First-principles data

When the aqueous reaction between the HF₂⁻ anion and Si(OH)₃-CH₂SiH₃ (a cluster analogue of SiC or SiCO) that breaks the Si–C linkage (no further explicit waters, etchant at 1 mol/L, associative path) is calculated with ωB97M-V/SMD//B3LYP-D4 (remark: this method missed its lab check; with so few waters the separated reactants lie too high, so the etchant seems too reactive), the electronic energy of the reactant complex relative to the separated reactants is -46.4 kJ/mol, the electronic energy of the first transition state relative to the separated reactants (Si-F forms) is -11.6 kJ/mol, the electronic energy of the intermediate relative to the separated reactants (adduct) is -31.3 kJ/mol, the electronic energy of the second transition state relative to the separated reactants (Si-C breaks and H transfer) is 78.6 kJ/mol and the electronic energy of the product complex relative to the separated reactants is -158.5 kJ/mol.
When Sn–O bond cleavage in Sn(OH)₂F-OSn(OH)₃ (a cluster model of SnO₂) by F⁻ in aqueous solution (1 M etchant, 3 more waters treated explicitly, bond from the metal to the incoming group forms first) is calculated with ωB97M-V/SMD//B3LYP-D4 (remark: this method missed its lab check; includes the metal's uptake of water; the metal may hold too few waters; forms with a further bridge, which can be much lower, were left out), the electronic energy of the reactant complex relative to the separated reactants is -186.4 kJ/mol, the electronic energy of the first transition state relative to the separated reactants (Sn-F forms) is -165.2 kJ/mol, the electronic energy of the intermediate relative to the separated reactants (with the bond whole and a new group other than water on the metal) is -233.3 kJ/mol, the electronic energy of the second transition state relative to the separated reactants (Sn-O breaks) is -181.4 kJ/mol and the electronic energy of the product complex relative to the separated reactants is -189.9 kJ/mol.
We ran ωB97M-V/SMD//B3LYP-D4 on the reaction in water in which H₂SO₅ oxidizes the Si–C bond of Si(OH)₃-CH₃ (a molecular model of an organosilicate low-k material) (3 extra explicit H2O, preassociated etchant at 1 mol/L, multistep oxidation) (remark: this method missed its lab check) and found that its electronic energy of the reactant complex relative to the separated reactants is -44.9 kJ/mol, its electronic energy of the first transition state relative to the separated reactants (Si-O forms and 2 H transfers) is 28.8 kJ/mol, its electronic energy of the intermediate relative to the separated reactants (adduct) is 4.4 kJ/mol and its electronic energy of the product complex relative to the separated reactants is -394.3 kJ/mol.
We ran ωB97M-V/SMD//B3LYP-D4 on the bond-cleaving attack of HF, accompanied by H₃PO₄, on the Si–N bond of the Si3N4 cluster model Si(NH₂)₂F-NHSiH₃ in water (extra explicit H2O: 3, etchant: 1 mol/L, preassociated, mechanism: associative) (remark: this method missed its lab check) and found that its electronic energy of the reactant complex relative to the separated reactants is -67.2 kJ/mol, its electronic energy of the first transition state relative to the separated reactants (Si-F forms) is -54.7 kJ/mol, its electronic energy of the first intermediate relative to the separated reactants (adduct) is -129.5 kJ/mol, its electronic energy of the second transition state relative to the separated reactants (H transfer) is -126.8 kJ/mol, its electronic energy of the second intermediate relative to the separated reactants (adduct) is -149.6 kJ/mol and its electronic energy of the third transition state relative to the separated reactants (Si-O forms) is -133.5 kJ/mol.
When the breaking of the Si-N bond by OH⁻(aq) in SiN_x modeled as the cluster SiH(OH)₂-NHSiH₃ (3 additional explicit water molecules, 1 M etchant, associative mechanism) is calculated with ωB97M-V/SMD//B3LYP-D4 (remark: this method missed its lab check), the electronic energy of the reactant complex relative to the separated reactants is -81.0 kJ/mol, the electronic energy of the first transition state relative to the separated reactants (Si-O forms and 2 H transfers) is -29.3 kJ/mol, the electronic energy of the first intermediate relative to the separated reactants (adduct) is -70.9 kJ/mol, the electronic energy of the second transition state relative to the separated reactants (H transfer) is -35.2 kJ/mol, the electronic energy of the second intermediate relative to the separated reactants (adduct) is -46.3 kJ/mol and the electronic energy of the third transition state relative to the separated reactants (Si-N breaks) is -44.6 kJ/mol.
When aqueous-phase rupture of the Si–O linkage by H₃PO₄ in zirconium silicate modeled as the cluster Si(OH)₃-OZr(OH)₃ (3 additional explicit water molecules, 1 M etchant, associative mechanism) is calculated with ωB97M-V/SMD//B3LYP-D4 (remark: this method missed its lab check; includes the metal's uptake of water; the metal may hold too few waters; forms with a further bridge, which can be much lower, were left out), the electronic energy of the reactant complex relative to the separated reactants is -155.9 kJ/mol, the electronic energy of the first transition state relative to the separated reactants (Si-O forms) is -94.9 kJ/mol, the electronic energy of the intermediate relative to the separated reactants (adduct) is -100.1 kJ/mol, the electronic energy of the second transition state relative to the separated reactants (Si-O breaks) is -88.5 kJ/mol and the electronic energy of the product complex relative to the separated reactants is -112.6 kJ/mol.
When the aqueous oxidation of the Ge-Ge bond of Ge(GeH3)2F-GeH3 (a cluster model of germanium) by peracetic acid (3 further explicit waters, etchant at 1 mol/L, one-step oxidation) is calculated with ωB97M-V/SMD//B3LYP-D4 (remark: this method missed its lab check), the electronic energy of the reactant complex relative to the separated reactants is -38.1 kJ/mol and the electronic energy of the product complex relative to the separated reactants is -422.2 kJ/mol.
When the aqueous cleavage of the In-N bond of [In(OH)3-NH2]⁻ (a cluster model of InN in an alkali) by HF with H3O⁺ (route starting with metal binding of the new group, in 1 M pre-associated etchant with 3 extra explicit solvent waters) is calculated with ωB97M-V/SMD//B3LYP-D4 (remark: this method missed its lab check; includes the metal's uptake of water; the metal may hold too few waters), the electronic energy of the reactant complex relative to the separated reactants is -259.2 kJ/mol, the electronic energy of the first transition state relative to the separated reactants (In-F forms) is -234.0 kJ/mol, the electronic energy of the intermediate relative to the separated reactants (with the bond whole and a new group other than water on the metal) is -264.1 kJ/mol, the electronic energy of the second transition state relative to the separated reactants (In-N breaks) is -215.2 kJ/mol and the electronic energy of the product complex relative to the separated reactants is -240.9 kJ/mol.
We ran ωB97M-V/SMD//B3LYP-D4 on the aqueous cleavage of the Si-Cl bond of Si(SiH3)3-Cl (a cluster model of silicon after a halogen's etch) by HO2⁻ (keeping its O-O bond) (3 additional explicit water molecules, 1 M etchant, associative mechanism) (remark: this method missed its lab check) and found that its electronic energy of the reactant complex relative to the separated reactants is -19.5 kJ/mol, its electronic energy of the intermediate relative to the separated reactants (adduct) is -59.4 kJ/mol, its electronic energy of the second transition state relative to the separated reactants (Si-Cl breaks and H transfer) is -41.1 kJ/mol and its electronic energy of the product complex relative to the separated reactants is -117.6 kJ/mol.
We ran ωB97M-V/SMD//B3LYP-D4 on Ge–Si bond oxidation in Ge(SiH₃)F₂-SiH₃ (SiGe cluster model) by aqueous H₂O₂ (3 extra explicit H2O, [etchant] = 1 M, multistep oxidation pathway) (remark: this method missed its lab check) and found that its electronic energy of the reactant complex relative to the separated reactants is -36.0 kJ/mol, its electronic energy of the first transition state relative to the separated reactants (Si-O forms, Ge-Si breaks and H transfer) is 4.9 kJ/mol, its electronic energy of the intermediate relative to the separated reactants (with the bond broken and nothing in its place) is -31.0 kJ/mol and its electronic energy of the second transition state relative to the separated reactants (Ge-O forms, O-O breaks and H transfer) is 28.9 kJ/mol.
We ran ωB97M-V/SMD//B3LYP-D4 on the aqueous cleavage of the Si-N bond of Si(NH2)3-NHSiH3 (a cluster model of silicon nitride) by H2O2 (keeping its O-O bond) (3 further explicit waters, etchant at 1 mol/L, associative path) (remark: this method missed its lab check) and found that its electronic energy of the reactant complex relative to the separated reactants is -47.6 kJ/mol, its electronic energy of the first transition state relative to the separated reactants (Si-O forms) is -3.5 kJ/mol, its electronic energy of the first intermediate relative to the separated reactants (adduct) is -71.2 kJ/mol, its electronic energy of the second transition state relative to the separated reactants (H transfer) is -16.7 kJ/mol, its electronic energy of the second intermediate relative to the separated reactants (adduct) is -32.4 kJ/mol and its electronic energy of the third transition state relative to the separated reactants (Si-N breaks) is -7.7 kJ/mol.
When the aqueous cleavage of the Si-O bond of Si(OH)3-OSi(OH)3 (a cluster model of SiO2) by F⁻ (6 further explicit waters, etchant at 1 mol/L, associative path) is calculated with ωB97M-V/SMD//B3LYP-D4 (remark: this method missed its lab check), the electronic energy of the reactant complex relative to the separated reactants is -100.3 kJ/mol, the electronic energy of the first transition state relative to the separated reactants (Si-F forms) is -65.9 kJ/mol, the electronic energy of the intermediate relative to the separated reactants (adduct) is -73.1 kJ/mol, the electronic energy of the second transition state relative to the separated reactants (Si-O breaks) is -42.8 kJ/mol and the electronic energy of the product complex relative to the separated reactants is -66.2 kJ/mol.
We ran ωB97M-V/SMD//B3LYP-D4 on aqueous Si-O scission with OH⁻ as the etching species (Si(OSiH₃)₂F-OSiH₃ cluster for SiO₂) (3 additional explicit water molecules, 1 M etchant, associative mechanism) (remark: this method missed its lab check) and found that its electronic energy of the reactant complex relative to the separated reactants is -38.3 kJ/mol, its electronic energy of the intermediate relative to the separated reactants (adduct) is -115.9 kJ/mol, its electronic energy of the second transition state relative to the separated reactants (Si-O breaks) is -63.8 kJ/mol and its electronic energy of the product complex relative to the separated reactants is -91.5 kJ/mol.
When the reaction of Si(NH₂)₂F-NHSiH₃ (SiN cluster model) with liquid water to break the Si-N bond (neat H₂O, associative path, 4 added explicit H₂O) is calculated with ωB97M-V/SMD//B3LYP-D4 (remark: this method missed its lab check), the electronic energy of the reactant complex relative to the separated reactants is -39.8 kJ/mol, the electronic energy of the first transition state relative to the separated reactants (Si-O forms) is -16.6 kJ/mol, the electronic energy of the first intermediate relative to the separated reactants (adduct) is -40.2 kJ/mol, the electronic energy of the second transition state relative to the separated reactants (H transfer) is -6.4 kJ/mol, the electronic energy of the second intermediate relative to the separated reactants (adduct) is -10.0 kJ/mol and the electronic energy of the third transition state relative to the separated reactants (2 H transfers) is -7.2 kJ/mol.
When the Si–O bond-breaking reaction in H₂SO₄-assisted aqueous hydrolysis of a low-k organosilicate, modeled by the Si(CH₃)(OH)₂-OSiH₃ cluster (extra explicit H2O: 3, etchant: 1 mol/L, preassociated, mechanism: associative) is calculated with ωB97M-V/SMD//B3LYP-D4 (remark: this method missed its lab check), the electronic energy of the reactant complex relative to the separated reactants is -41.9 kJ/mol, the electronic energy of the first transition state relative to the separated reactants (Si-O forms) is 3.2 kJ/mol, the electronic energy of the first intermediate relative to the separated reactants (adduct) is -1.4 kJ/mol, the electronic energy of the second transition state relative to the separated reactants (H transfer) is 13.0 kJ/mol, the electronic energy of the second intermediate relative to the separated reactants (adduct) is 7.2 kJ/mol and the electronic energy of the third transition state relative to the separated reactants (Si-O breaks and H transfer) is 15.8 kJ/mol.
When aqueous Si-O scission with NH₂O⁻ as the etching species (SiF₃-OSiH₃ cluster for SiO₂) (3 additional explicit water molecules, 1 M etchant, associative mechanism) is calculated with ωB97M-V/SMD//B3LYP-D4 (remark: this method missed its lab check), the electronic energy of the reactant complex relative to the separated reactants is -10.3 kJ/mol, the electronic energy of the first intermediate relative to the separated reactants (adduct) is -102.1 kJ/mol, the electronic energy of the second transition state relative to the separated reactants (Si-O forms and H transfer) is -89.4 kJ/mol, the electronic energy of the second intermediate relative to the separated reactants (adduct) is -169.5 kJ/mol, the electronic energy of the third transition state relative to the separated reactants (Si-N breaks) is -134.2 kJ/mol and the electronic energy of the third intermediate relative to the separated reactants (adduct) is -160.6 kJ/mol.
When the reaction of Si(NHSiH₃)₂(NH₂)-NHSiH₃ (SiN cluster model) with liquid water to break the Si-N bond (neat H₂O, associative path, 3 added explicit H₂O) is calculated with ωB97M-V/SMD//B3LYP-D4 (remark: this method missed its lab check), the electronic energy of the reactant complex relative to the separated reactants is -35.1 kJ/mol, the electronic energy of the first transition state relative to the separated reactants (Si-O forms) is 28.2 kJ/mol, the electronic energy of the first intermediate relative to the separated reactants (adduct) is -63.4 kJ/mol, the electronic energy of the second transition state relative to the separated reactants (2 H transfers) is 6.1 kJ/mol, the electronic energy of the second intermediate relative to the separated reactants (adduct) is -31.0 kJ/mol and the electronic energy of the third transition state relative to the separated reactants (Si-N breaks) is -26.6 kJ/mol.
We ran ωB97M-V/SMD//B3LYP-D4 on the aqueous cleavage of the Ge-Si bond of Ge(SiH3)F2-SiH3 (a cluster model of SiGe) by HF (3 further explicit waters, etchant at 1 mol/L, direct path with no adduct) (remark: this method missed its lab check) and found that its electronic energy of the reactant complex relative to the separated reactants is -35.6 kJ/mol, its electronic energy of the transition state relative to the separated reactants (Ge-F forms, Ge-Si breaks and 3 H transfers) is 115.3 kJ/mol and its electronic energy of the product complex relative to the separated reactants is -61.2 kJ/mol.
When the aqueous cleavage of the Al-O bond of Al(OH)2(H2O)-OSi(OH)3 (a cluster model of a silicate of Al) by water (extra explicit H2O: 3, medium: pure water, reaction: hydrolysis) is calculated with ωB97M-V/SMD//B3LYP-D4 (remark: this method missed its lab check; includes the metal's uptake of water; the metal may hold too few waters; forms with a further bridge, which can be much lower, were left out), the electronic energy of the reactant complex relative to the separated reactants is -80.5 kJ/mol, the electronic energy of the transition state relative to the separated reactants (Al-O breaks) is -36.1 kJ/mol and the electronic energy of the product complex relative to the separated reactants is -51.7 kJ/mol.
When NH₃-assisted hydrolysis of the Zr–O bond in the ZrO₂ cluster model Zr(OH)₃-OZr(OH)₃ in aqueous solution (reactants plus 3 explicit H2O, etchant conc. 1 M, hydrolysis route) is calculated with ωB97M-V/SMD//B3LYP-D4 (remark: this method missed its lab check; includes the metal's uptake of water; the metal may hold too few waters; forms with a further bridge, which can be much lower, were left out), the electronic energy of the reactant complex relative to the separated reactants is -153.2 kJ/mol, the electronic energy of the transition state relative to the separated reactants (Zr-O breaks) is -112.5 kJ/mol and the electronic energy of the product complex relative to the separated reactants is -110.1 kJ/mol.
When the bond-cleaving attack of HF, accompanied by HCl, on the Si–N bond of the Si3N4 cluster model Si(NH₂)₃-N(SiH₃)₂ in water (extra explicit H2O: 3, etchant: 1 mol/L, preassociated, mechanism: associative) is calculated with ωB97M-V/SMD//B3LYP-D4 (remark: this method missed its lab check), the electronic energy of the reactant complex relative to the separated reactants is -101.5 kJ/mol, the electronic energy of the first transition state relative to the separated reactants (Si-O forms) is -95.6 kJ/mol, the electronic energy of the first intermediate relative to the separated reactants (adduct) is -122.1 kJ/mol, the electronic energy of the second transition state relative to the separated reactants (2 H transfers) is -113.1 kJ/mol, the electronic energy of the second intermediate relative to the separated reactants (adduct) is -177.0 kJ/mol and the electronic energy of the third transition state relative to the separated reactants (H transfer) is -153.8 kJ/mol.
We ran ωB97M-V/SMD//B3LYP-D4 on the splitting of the germanium model compound Ge(GeH₃)(OH)₂-GeH₃ at the Ge-Ge bond by the H₂F₃⁻ anion in water (3 additional explicit water molecules, 1 M etchant, associative mechanism) (remark: this method missed its lab check) and found that its electronic energy of the reactant complex relative to the separated reactants is -35.7 kJ/mol, its electronic energy of the first transition state relative to the separated reactants (Ge-F forms) is -16.7 kJ/mol, its electronic energy of the first intermediate relative to the separated reactants (adduct) is -22.5 kJ/mol, its electronic energy of the second transition state relative to the separated reactants (Ge-Ge breaks) is 53.6 kJ/mol, its electronic energy of the second intermediate relative to the separated reactants (with the bond broken and a new group on the center) is 49.2 kJ/mol and its electronic energy of the third transition state relative to the separated reactants (2 H transfers) is 70.9 kJ/mol.
When aqueous-phase rupture of the Si–O linkage by H₃PO₄ in tin silicate modeled as the cluster Si(OH)₃-OSn(OH)₃ (3 additional explicit water molecules, 1 M etchant, associative mechanism) is calculated with ωB97M-V/SMD//B3LYP-D4 (remark: this method missed its lab check; includes the metal's uptake of water; the metal may hold too few waters; forms with a further bridge, which can be much lower, were left out), the electronic energy of the reactant complex relative to the separated reactants is -130.6 kJ/mol, the electronic energy of the first transition state relative to the separated reactants (Si-O forms) is -98.0 kJ/mol, the electronic energy of the first intermediate relative to the separated reactants (adduct) is -106.2 kJ/mol, the electronic energy of the second transition state relative to the separated reactants (H transfer) is -91.0 kJ/mol, the electronic energy of the second intermediate relative to the separated reactants (adduct) is -103.7 kJ/mol and the electronic energy of the third transition state relative to the separated reactants (H transfer) is -84.9 kJ/mol.
When hydrolytic Si–N scission mediated by aqueous H₂SO₄ in a Si(NH₂)₃-NHSiH₃ cluster representing silicon nitride (extra explicit H2O: 3, etchant: 1 mol/L, preassociated, mechanism: associative) is calculated with ωB97M-V/SMD//B3LYP-D4 (remark: this method missed its lab check), the electronic energy of the reactant complex relative to the separated reactants is -99.0 kJ/mol, the electronic energy of the first transition state relative to the separated reactants (Si-O forms) is -100.2 kJ/mol, the electronic energy of the first intermediate relative to the separated reactants (adduct) is -136.8 kJ/mol, the electronic energy of the second transition state relative to the separated reactants (H transfer) is -134.2 kJ/mol, the electronic energy of the second intermediate relative to the separated reactants (adduct) is -168.6 kJ/mol and the electronic energy of the third transition state relative to the separated reactants (H transfer) is -162.8 kJ/mol.